Calculated properties

With v2-sregTM, we obtain for FeCo<sub>2</sub>Rh intermetallic [I-4m2, No. 119] an electronic density of states near the Fermi level (within about 0.2 eV) of 0.972 states/eV per atom, an avg. Fermi velocity v<sub>F</sub> of 2.924 10⁵ m/s, a spin polarisation of the electronic states near the Fermi level of -41.33 % and a highest spin moment of any atom of 2.717 Bohr magnetons. With GGA-PBEsol, we obtain for K<sub>2</sub>Ag<sub>2</sub>TiSe<sub>4</sub> (potassium silver titanium selenide) [C222, No. 21] (remark: doubtful) an orientationally averaged effective hole mass (harmonic average) of 0.661 m0. With EAM (force field), we obtain for FePt<sub>3</sub>Ni<sub>2</sub> intermetallic [P1, No. 1] (Cm-type ordering) an energy relative to the C2/m ordering of -1.786 meV per atom. Calculations on HfSnS3Se [Pm] with vdW-DF2 (remark: doubtful: this method may have relaxed the cell to another structure than the given one) yield a K<sub>0</sub> of 22 GPa.